DFT (LDA) gives the La-Ni-Cu compound La₂NiCu (space group Amm2) a D(E) averaged from about 0.2 eV below to about 0.2 eV above E_F of 0.988 states/eV per atom and an average band velocity magnitude at E_F of 2.839 10⁵ m/s.

PET-MAD-S 1.6 (machine-learned potential) predicts that Ta2GeSi3 (space group Amm2) has a min. optical phonon freq. at Γ (imag. as negative) of 126.9 1/cm.

PET-MAD-S 1.6 (machine-learned potential) gives Ba₂N₂F (space group C2/c) a V/N of 21 A^3/atom.

DFT (r2SCAN) gives Al₃In₂P₂Sb₃ (space group R3m) (at 2 GPa) a min. optical phonon freq. at Γ (imag. as negative) of 29.72 1/cm.

r²SCAN+rVV10 gives the Mg-Ta-Co compound MgTaCo₂ (space group P4/mmm) (+1.6% biaxial strain in (001), no Poisson relaxation) a total magnetic moment per atom of 0.3 μB/atom.

evGW0@PBEsol predicts that the cesium strontium fluoride CsSrF₃ (space group R3c) (with the lattice vectors of CsBaF₃) has a calculated E_g^dir of 9.645 eV.

DFT (r2SCAN) predicts that the Ti-Nb-Mo-Ni compound Ti₆NbMo₂Ni₃ (space group Cmmm) has a D(E) averaged from about 0.4 eV below to about 0.4 eV above E_F of 0.968 states/eV per atom, a largest normal-mode wavenumber at the simulation cell's Brillouin-zone center of 289.9 1/cm and an alloy formation enthalpy from the P4/mmm parent compounds Ti₂NbNi and Ti₂MoNi of 11.27 meV atom⁻¹.

DFT (r2SCAN) gives the Ca-Sc-Au compound CaSc₂Au₃ (space group P4/mmm) (remark: doubtful; without LO-TO splitting) an ω_max(Γ) of 232 1/cm.

DFT (r2SCAN) predicts that the Ta-Nb-W compound TaNb₂W₃ (space group P2/m) has a D(E) averaged from about 0.4 eV below to about 0.4 eV above E_F of 0.745 states/eV per atom and a largest normal-mode wavenumber at the simulation cell's Brillouin-zone center of 269.8 1/cm.

EAM (force field) gives AgCu3Al2 (space group Cmmm) (remark: doubtful: it relaxed to a cell whose proportions differ from the given one's by over 8%) a min. optical phonon freq. at Γ (imag. as negative) of 113.7 1/cm.

r²SCAN+D3(BJ) predicts that ordered In₀.₅Ga₀.₅S (space group R3m) (+0.5% [0001] uniaxial strain) has a V/N of 24 A^3/atom.

DFT (PBEsol) predicts that the calcium copper zinc phosphide Ca₃Cu₂Zn₂P₄ (space group P3̄m1) (-4.5% [0001] uniaxial strain) has an energy relative to the unstrained structure of 10.98 meV atom⁻¹ and an applied uniaxial stress (σ > 0 for tension) of -4.419 GPa.